| Crystal | Space group | Functional | Result |
|---|---|---|---|
| BaSrHfNbO6 | F-43m | DFT-HSE06 | calculated electronic band gap 0.11 eV |
| Ni5SiS2 | I4/mmm | r²SCAN+rVV10 | ε′(633 nm) -2.0; imaginary dielectric function ε2(633 nm) 25 |
| CmMo2O7F | P2/c | DFT-r2SCAN | formation energy from the elements -2.62 eV atom⁻¹ |
| La2GeSi | Amm2 | DFT-r2SCAN | electric field gradient (EFG) Vzz at germanium nuclei -10.7 ×10²¹ V/m²; EFG asymmetry (Ge) 0.54; magnitude of e²qQ/h at the Ge site 50.9 MHz; max. NQR freq. (Ge) 8.29 MHz; electric field gradient (EFG) Vzz at silicon nuclei -3.59 ×10²¹ V/m²; EFG asymmetry (Si) 0.78 |
| SrPd4Bi12 | Im-3 | r²SCAN+rVV10 | shortest Pd–Bi distance 2.78 Å; shortest Sr–Bi distance 3.71 Å |
| ZrTi5Co4 | P4/mmm | DFT-r2SCAN | interband part of Im ε(ω) at a photon energy of 0.5 eV 72; interband part of Im ε(ω) at a photon energy of 0.75 eV 44; interband part of Im ε(ω) at a photon energy of 1 eV 23; interband part of Im ε(ω) at a photon energy of 1.25 eV 22; interband part of Im ε(ω) at a photon energy of 1.5 eV 22; interband part of Im ε(ω) at a photon energy of 2 eV 21 |
| C15H10F6S2 | P-1 | r²SCAN+rVV10 shifted to the HSE06 gap | long-wavelength limit of the optical refractive index n∞ 1.75; high-frequency relative permittivity 3.05; n(589 nm) 1.80; Δn(λ → ∞) 0.195; birefringence at a wavelength of 589 nm 0.223; Abbe's number 19 |
| Pd3Ag4Au2 | C2/m | DFT-r2SCAN | formation energy from the elements -0.10 eV atom⁻¹ |
| Rb3As2 | C2/c | r²SCAN+rVV10 | plasma energy 0.79 eV; root-mean-square Fermi velocity 1.09 ×10⁵ m/s; bulk resistivity × electron mean free path 95.7 ×10⁻¹⁶ Ω m²; smallest intraband plasma frequency 0.66 eV; largest principal plasma frequency 0.99 eV; product of resistivity and electron mean free path along the most favourable axis 67.6 ×10⁻¹⁶ Ω m² |
| RuRh5 | P4/mmm | DFT-r2SCAN | electronic density of states at the Fermi level N(EF) 1.14 per eV per atom |
| BiFeSe | Pbca | DFT-r2SCAN | modulus of elasticity in shear 27.9 GPa; modulus of elasticity in tension 72.4 GPa; transverse contraction ratio 0.30; density ρ 8.45 g/cc; inverse volume compressibility 58.8 GPa; Ranganathan–Ostoja-Starzewski anisotropy index 0.15 |
| C15H13F | Cc | DFT-HSE06 | calculated electronic band gap 4.23 eV |
| ScIrIn | P-62m | DFT-r2SCAN | interband part of Im ε(ω) at a photon energy of 3 eV 18; interband part of Im ε(ω) at a photon energy of 5 eV 11 |
| C15H16Br2Cl2O4V | P2/c | r²SCAN+rVV10 | atomic volume 10.7 A^3/atom |
| Fe2RhPt | P4/mmm | DFT-r2SCAN | avg. Im ε_inter for λ from 800 to 2500 nm 39 |
| Zr3Ni8Cu | R3m | DFT-r2SCAN | hyperbolic spectral bandwidth Δ(ħω) 0.00 eV; avg. Im ε_inter for λ from 800 to 2500 nm 58 |